DFT results

According to r²SCAN+rVV10, As4 Si1 Sr3 in Pnma, orthorhombic has a mean Bader charge (Sr) of 1.42 e, a mean Bader charge (Si) of 1.09 e and a mean Bader charge (As) of -1.34 e.

At the r2SCAN meta-GGA level, Ag2SbAsS4 in Imma shows a formation energy of -0.12 eV/atom.

At the r²SCAN+U level, Mn3PaO6 in P1 shows a nearest neighbours (Mn–O) of 1.94 Å and a nearest neighbours (Pa–O) of 2.11 Å.

According to HSE06 hybrid DFT, C15H13Cl4N3Zn in Imm2, orthorhombic has a calculated band gap of 3.30 eV.

According to r2SCAN meta-GGA, Ca3 Ga4 La1 in P4/mmm, tetragonal has a formation energy of -0.52 eV/atom.

At the r2SCAN meta-GGA level, Co1 Ge2 Lu1 in Cmcm, orthorhombic shows a permittivity at 633 nm (ε1) of 2.5 and a permittivity at 633 nm (ε2) of 11.

According to r²SCAN shifted to the HSE06 gap, CsLaPdO3 in C2/m has a calculated onset above band gap of 1.12 eV, an onset of direct absorption at 10 per μm of 3.51 eV, a direct absorption at 589 nm of 0.00 per μm and an efficiency of an ideal solar cell 0.5 μm thick by direct absorption of 2.8 %.

At the r2SCAN meta-GGA level, In1 Rh3 S2 Sn1 in R-3m, rhombohedral shows a formation energy of -0.63 eV/atom.

At the r2SCAN meta-GGA level, H1 Pu3 Sn1 in Pm-3m, cubic shows a reflectance (450 nm) of 41 %, a reflectance (550 nm) of 53 %, a reflectance (633 nm) of 54 % and a reflectance (650 nm) of 54 %.

According to r2SCAN meta-GGA, Au1 Ir1 S2 in P2/c, monoclinic has a formation energy of -0.36 eV/atom.

At the r2SCAN meta-GGA level, Co1 Nb2 Pt1 in P4/mmm, tetragonal shows an interband ε2 (3 eV) of 19 and an interband ε2 (5 eV) of 12.

According to r2SCAN meta-GGA, Br6 Cd2 Ge1 in P-31m, trigonal has a r2SCAN gap without the coupling of 2.80 eV.